Simulation summary

* pre-fluorinated monoclinic ZrO2(-111) (rearranged, F-bearing) that has lost 3.0 O/nm² and gained 2 F in place of each lost atom, simulation cell with a 1.33 nm² cross-section parallel to the surface: HSE06//r2SCAN+rVV10 (remark: a rebuilt layer, which a real surface needn't reach) vacuum level shift relative to the unmodified surface, referenced to the electrostatic potential deep in the slab -0.17 eV